Bi3Sb2AsSe3Te6, nanosheet by DFT-LDA (remark: doubtful: it includes the strain energy of another functional's geometry) → enthalpy of mixing from the two-dimensional end members BiSbSeTe2 and BiAsSeTe2 of the same structure type 8.405 meV atom⁻¹
Bi2Te2Se, nanosheet by GGA-PBE → VBM depth below vacuum 5.37 eV
defect chalcopyrite CdGa2Se4 (I-4), Hg substituting for Ga (site 1 of 2), 1 in 10 by r²SCAN → cell parameter a 5.791 angstrom, c 10.96 angstrom, mean distance between the dopant and its 4 nearest neighbours 2.657 angstrom, relative change in volume per atom 0.388 %
Al4GeO8 (C2/m), (001) surface, 22.9 Å film by GGA-PBE → mean nearest-neighbour distance 1.805 angstrom, z_max − z_min of the slab's atomic positions 22.06 angstrom, min. internuclear distance 1.726 angstrom
hexagonal LiCo6P4 (P-6m2, no. 187) by GGA-PBE → cell parameter a 6.538 angstrom, c 3.326 angstrom, theoretical density 6.532 g/cm³, mean nearest-neighbour distance 2.259 angstrom, mean bond length at the Li site for 12-fold coordination 2.735 angstrom
(100)-oriented orthorhombic Fe3Co surface (Pmma, no. 51), d_slab = 5.9 Å by PET-OMat-S (machine-learned potential) → surface energy σ 2.47 J m⁻²
cubic perovskite SrTiO3, substitutional zirconium impurity at the titanium site (Zr_Ti), substitution level 1/7 by PET-OMat-S+D3(BJ) (machine-learned potential) → energy of substitution -0.43 eV
Ti7C2N5 (C2/m), (100) surface, 9.4 Å film by GGA-PBEsol → surface energy σ 2.24 J m⁻²